Computed values

We ran DFT-HSE06 on the point defect Pb_Zn in B4 zinc(II) oxide (charge +1, spin 1/2, about C3v symmetry, nucleus: Pb with 4 O at 2.17 to 2.19 Å, part of the defect and with the most spin) (remark: the isotropic part lacks core polarization) and found that its a_iso for ²⁰⁷Pb is 26655 MHz and its anisotropic ²⁰⁷Pb hyperfine constant b (A∥ = a + 2b) is 2.73 MHz.